Heusler Co2MnGa by DFT (r2SCAN) → mass density 8.80 g/cm^3, decomposition energy ΔEd (compound minus competing phases) 1 meV per atom, E_coh per atom 4.10 eV/atom, D(EF) 0.60 per eV per atom
Fe4Ni5 in I4/mmm, (109) surface by DFT (r2SCAN) → surface formation energy 2.32 J/m²
K3NaSn3Se8 in P4/nbm, no. 125 by r2SCAN+rVV10 → mass density 4.17 g/cm^3, decomposition energy ΔEd (compound minus competing phases) -1 meV per atom, E_coh per atom 3.31 eV/atom; vs experimental value: K3NaSn3Se8 (tetragonal): density = 4.155 g/cm³ (X-ray density)
Mn5Si3-type Zr5Si3(0001) slab by RPBE → H adsorption energy (RPBE) -1.31 eV, Cl adsorption energy (RPBE) -2.61 eV, RPBE adsorption energy difference E_ads(H) − E_ads(Cl) 1.30 eV
ordered CdSe0.75S0.25(110) slab in Pmn21, no. 31 by r2SCAN+rVV10 → surface formation energy 0.45 J/m²
CaTa2O6 in Pm-3 by hybrid DFT (HSE06) → theoretical smallest direct gap 3.99 eV, mass density 7.03 g/cm^3, decomposition energy ΔEd (compound minus competing phases) 82 meV per atom
Sc3CO2 in Immm, no. 71 by r2SCAN+rVV10 → volume per atom 11.5 Å³ per atom
AlIr2O6 in P321, (11-21) surface by RPBE → O adsorption energy (RPBE) 1.66 eV, Cl adsorption energy (RPBE) -0.24 eV, RPBE adsorption energy difference E_ads(O) − E_ads(Cl) 1.90 eV
YAlGeO5 in Pbam by r2SCAN+U, at the ground state's structure → estimated energy separation from the Ce³⁺ 5d state to the conduction band minimum 0.33 eV
LiRhAl2 in Fm-3m, (110) surface by DFT (r2SCAN) → workfunction 4.22 eV
HfZr4N(110) slab in C2/c, no. 15 by DFT (r2SCAN) → workfunction 3.40 eV
Zr3ZnGa3 in C2/m, no. 12 by DFT (r2SCAN) → shear modulus G 78 GPa, Young's modulus E 193 GPa
wallisite (TlPbCuAs2S5) by r2SCAN+rVV10 → bulk modulus B0 27 GPa
SnNbO4 in C2/c, no. 15 by hybrid DFT (HSE06) → theoretical smallest direct gap 2.89 eV, theoretical Eg (with SOC) 2.59 eV, mass density 5.99 g/cm^3, decomposition energy ΔEd (compound minus competing phases) 64 meV per atom
Ag2O3 in Fdd2, no. 43 by hybrid DFT (HSE06) → theoretical smallest direct gap 1.96 eV
CaNi5Si3 in Cmcm, no. 63 by DFT (r2SCAN) → mass density 5.67 g/cm^3, decomposition energy ΔEd (compound minus competing phases) -16 meV per atom, E_coh per atom 4.97 eV/atom, D(EF) 0.43 per eV per atom
Ba4Mg(20-1) slab in C2/m, no. 12 by DFT (r2SCAN) (remark: on the first side of (20−1), next to Ba) → energy barrier for dissociating gaseous NH3 on the surface (r²SCAN) 0.33 eV, r2SCAN activation energy for dissociation of adsorbed NH3 0.91 eV, transition-state (TS) energy for NH3 splitting at the r2SCAN level 0.33 eV
SrHf(PO4)2 in C2/m, no. 12, face: (3 1 2) by a learned potential, on slabs that it relaxed and DFT didn't → ⟨γ⟩_Wulff (MLIP-relaxed slabs, not DFT-relaxed) 0.91 J/m², area fraction of the dominant facet family in the Wulff shape (MLIP-relaxed slabs, no DFT relaxation) 48 %, flatness of the Wulff construction from slabs optimized with a machine-learned interatomic potential and not with DFT 1.34, elongation of the Wulff polyhedron based on surface slabs relaxed by a machine-learned force field instead of DFT 1.2, Wulff shape sphericity (MLIP-relaxed slabs, no DFT relaxation) 0.87, area fraction of {312} facets in the Wulff shape (MLIP-relaxed slabs, no DFT relaxation) 0.00 %
Mn5Fe2 in C2/c by DFT (r2SCAN) → ΔHf 0.08 eV/atom
thiospinel CuZr2S4 by DFT (r2SCAN) → ΔHf -1.55 eV/atom
Y4Ni3Ir in Pmm2, no. 25 by DFT (r2SCAN) → ΔHf -0.51 eV/atom
NbS2Br2 in C2/m, no. 12 by r2SCAN+rVV10 → ΔHf -1.01 eV/atom
Pd2AgAu in R3m, no. 160 by DFT (r2SCAN) → shear modulus G 45 GPa, Young's modulus E 122 GPa
YNiZn in Pnma, no. 62 by DFT (r2SCAN) → ΔHf -0.43 eV/atom
ordered PbZr0.625Ti0.375O3 in Pm, no. 6, manganese at the zirconium position (Mn_Zr) by r2SCAN, against HSE06's band edges → defect donor level below the conduction band edge 3.32 eV, acceptor ionisation energy (EA − EV) 1.65 eV, deepest defect level measured from the nearest band edge 1.65 eV
BaLa4Ag5(105) slab in P4/mmm, no. 123 by DFT (r2SCAN) → workfunction 2.89 eV
Ba2YGaTe5 in Cmc21, no. 36 by the study of doping limits (r2SCAN+rVV10, against HSE06's band edges) → n-type dopability limit below the conduction-band minimum (CBM) -0.46 eV, p-type Fermi level limit above Ev 0.05 eV, higher of the two doping limits, each measured into the gap from its band edge 0.05 eV
LiPd6Pb(0001) slab in P63/mmc, no. 194 by DFT (r2SCAN) → surface formation energy 1.14 J/m²
Li3Pb(110) slab in Fm-3m, no. 225 by DFT (r2SCAN) → workfunction 3.79 eV
Pr4Pt3Te in Cmcm, no. 63 by hybrid DFT (HSE06) (remark: 4f levels left out) → theoretical bandgap 0.00 eV
Sc2Ge(112) slab in Pnma, no. 62 by DFT (r2SCAN) → surface formation energy 1.51 J/m²
CaMg4Ga2(211) slab in P42/mnm, no. 136 by RPBE → Cl adsorption energy (RPBE) -2.148 eV